crystal; space group; system; theory; ΔE vs. the undeformed cell [meV per atom]; average in-plane stress (tensile positive) [GPa]
ferroelectric LiNbO₃; R3c, #161; ε_biax = -1% in the (11-20) plane; DFT-r2SCAN; 1.698; -2.607
rhombohedral GeSi₈C; R3m, #160; ε_biax = +1.5% in the (10-10) plane; HSE12s; 5.825; 3.390